Computed values

Task: estimate the HSE06 result for monoclinic CuFeIO6 (Pc, monoclinic).
Answer: calculated energy band gap 2.75 eV

Q: What does r2SCAN give for monoclinic Zr2V3Si4 (P2_1/c, monoclinic)?
A: The calculated energy band gap is 0.00 eV.

Task: estimate the HSE06 result for rhombohedral Y4GeS3 (R-3m, rhombohedral).
Answer: calculated energy band gap 0.00 eV

Q: What does r2SCAN give for cubic Sr2Ca6Pd (Fm-3m, cubic)?
A: The calculated energy band gap is 0.00 eV.

Task: estimate the HSE06 result for Sr5Mg19Si12 (P-62m).
Answer: calculated energy band gap 0.00 eV

Q: What does HSE06 give for Li2YPuTe4 (P2/m)?
A: The calculated energy band gap is 1.51 eV.

Task: estimate the HSE06 result for Ca6P2N (P21/c).
Answer: calculated energy band gap 0.13 eV

Task: estimate the r2SCAN result for trigonal Pb2TeO6 (P-31c, trigonal).
Answer: calculated energy band gap 1.51 eV

Q: What does HSE06 give for NaLa2PtO6 (P21/c)?
A: The calculated energy band gap is 0.91 eV.

Task: estimate the HSE06 result for orthorhombic Ag3HfCl8 (C222, orthorhombic).
Answer: calculated energy band gap 0.00 eV

Q: What does HSE06 give for monoclinic Rb2NaYCl6 (P2_1/c, monoclinic)?
A: The calculated energy band gap is 6.74 eV.

Task: estimate the HSE06 result for triclinic In2CrTiF8 (P-1, triclinic).
Answer: calculated energy band gap 2.51 eV

Task: estimate the GW (G₀W₀@r²SCAN) result for rhombohedral CaZrO3 (R3c, rhombohedral).
Answer: calculated energy band gap 6.73 eV

Q: What does HSE06 give for CsICl2 (R-3m)?
A: The calculated energy band gap is 3.60 eV.

Q: What does HSE06 give for monoclinic NaIrCl4 (C2/m, monoclinic)?
A: The calculated energy band gap is 3.04 eV.

Task: estimate the r2SCAN result for Y8Al (I4/mmm).
Answer: calculated energy band gap 0.00 eV

Q: What does HSE06 give for NiV2Se4 (C2/m)?
A: The calculated energy band gap is 0.88 eV.

Task: estimate the GW (G₀W₀@r²SCAN) result for orthorhombic ScInO3 (Pnma, orthorhombic).
Answer: calculated energy band gap 4.85 eV

Q: What does HSE06 give for triclinic C12H12Cl3FN4O3S (P1, triclinic)?
A: The calculated energy band gap is 4.35 eV.

Q: What does HSE06 give for triclinic C18H14O2S2 (P-1, triclinic)?
A: The calculated energy band gap is 1.29 eV.

Task: estimate the HSE06 result for orthorhombic VRuP (Pnma, orthorhombic).
Answer: calculated energy band gap 0.00 eV

Q: What does HSE06 give for triclinic Sr4CuMn2O9 (P1, triclinic)?
A: The calculated energy band gap is 3.45 eV.

Q: What does HSE06 give for orthorhombic CsIrPoO6 (Imma, orthorhombic)?
A: The calculated energy band gap is 0.13 eV.

Q: What does HSE06 give for monoclinic HfAs8O18 (C2/c, monoclinic)?
A: The calculated energy band gap is 5.15 eV.

Task: estimate the r2SCAN result for BaTaH7 (P21).
Answer: calculated energy band gap 1.49 eV

Task: estimate the HSE06 result for MnFe3(PO4)4 (Pm).
Answer: calculated energy band gap 2.90 eV

Q: What does HSE06 give for tetragonal YRh2IrC (P4/mmm, tetragonal)?
A: The calculated energy band gap is 0.00 eV.

Task: estimate the HSE06 result for Ag2CuZnCl6 (P1).
Answer: calculated energy band gap 1.60 eV

Q: What does HSE06 give for NaCa2PuBr8 (P2/m)?
A: The calculated energy band gap is 3.38 eV.

Task: estimate the HSE06 result for trigonal AgMnRhCl6 (P-31c, trigonal).
Answer: calculated energy band gap 2.79 eV

Q: What does HSE06 give for trigonal LuTeI (P3m1, trigonal)?
A: The calculated energy band gap is 2.54 eV.

Task: estimate the r²SCAN+rVV10 result for rhombohedral CsScSe2 (R-3m, rhombohedral).
Answer: calculated energy band gap 1.61 eV